Calculated properties

## Zn6SSe5 (No. 156)
DFT-PBE results
average volume per atom: 23 A^3/atom

## Na3Li2FeF8 (R-3m)
PBE+U results
average volume per atom: 13 A^3/atom